DFT results

With HISS, we obtain for B₈FeMn (P2/m) a density of electronic states g(E) within roughly 0.4 eV on either side of the Fermi level of 0.091 states/eV per atom, a spin polarization P close to the Fermi level of -34.91 %, a maximum local spin moment of 0.874 Bohr magnetons and an energy of mixing ΔE_mix (reference states: MnB₄ and FeB₄, both in space group Pnnm) of -5.632 meV per atom.